Calculated properties

Crystal  Space group  Case  Theory  Remark  Result
Hf2 N7 O1 Ta1 Zr5  No. 1  pair arrangement: intermediate  DFT-PBEsol  doubtful: the reference from which the result counts may be unsound  defect–defect interaction energy (negative if attractive) 0.162 eV
Ce1 Cs2 I6  No. 164  -  SOGGA  -  average volume per atom 44 Å^3/atom
Fe5CoPdPt3  Pmm2  -  PET-OMat-S (machine-learned potential)  -  GH 59.82 GPa; VRH Young's modulus 157.8 GPa; highest zone-center phonon frequency of the computed cell 232.7 cm⁻¹; ΔE_mix vs. Pmmm Fe₅CoPt₄ and Pmmm Fe₅CoPd₄ -5.259 meV atom⁻¹; VRH Poisson's ratio 0.319; longitudinal wave velocity of the polycrystalline aggregate 4.209 km s⁻¹
Ni3 Rh1(111) surface  No. 221  d_slab = 6.2 Å  HSEsol  doubtful  total magnetic moment per atom 1.0 μB/atom
Sr2CaTaO6  P21/c  Y substituting for Ca, 1 in 4  r²SCAN+SOC  doubtful: it includes the strain energy of another functional's geometry  substitution energy -4.3 eV
Cu2 Se3 Sn1 Te1 Zn1  No. 8  P on the Te site (P_Te), 1-in-4 replacement  DFT-HSE06  -  substitution energy 1.1 eV
LiBaP  P63/mmc  (11-20) surface, 11.2 Å film  HSEsol  -  EA 2.1 eV
ordered Ta₁.₇₅Nb₀.₂₅C  No. 6  -  DFT-r2SCAN  -  mean density of states in a window of roughly ±0.4 eV centred on EF 0.234 states/eV per atom; GH 155.5 GPa; VRH Young's modulus 391.2 GPa; ΔE_mix vs. Pnma Nb₂C and Pnma Ta₂C 2.793 meV atom⁻¹; VRH Poisson's ratio 0.258; longitudinal wave velocity of the polycrystalline aggregate 5.815 km s⁻¹
Ir1 La1 P1 Rh1 Sn1(100) surface  No. 129  d_slab = 4.1 Å  HSE12  -  mean density of states in a window of roughly ±0.2 eV centred on EF 0.415 states/eV per atom
Co2 Ni1 S4  No. 227  neutral Ni vacancy (V_Ni), supercell of 28 atoms  DFT-PBEsol  -  mean density of states in a window of roughly ±0.4 eV centred on EF 0.578 states/eV per atom
Cs2HgF6  Fm-3m  -  DFT-HSE06  doubtful: the run may have ended in a false, metastable or unconverged electronic or spin state  mean density of states in a window of roughly ±0.4 eV centred on EF 0.594 states/eV per atom
LaPdIn4  Cmcm  (110) surface, 4.4 Å film  DFT-HSE06  doubtful: it includes the strain energy of another functional's geometry  surface energy per unit area 0.9 J m⁻²